At the r2SCAN level, the Al_Y-H_i associate in cubic Y2O3 [Ia-3, No. 206] (charge +1, C1 symmetry, local vibrational mode: the highest of 6, mainly a stretch of O-H) (remark: the structure may be metastable in r2SCAN; rough, as the stretch pulls hard on its neighbours) shows a change in harmonic wavenumber upon deuteration at the defect's H site of -889.9 1/cm, a harmonic frequency ratio r = ω(H)/ω(D) for deuterium substitution of the defect's hydrogen of 1.371 and a change in harmonic vibrational frequency on ¹⁸O labelling of one ¹⁶O lying 0.98 Å from the H of the defect of -11.6 1/cm.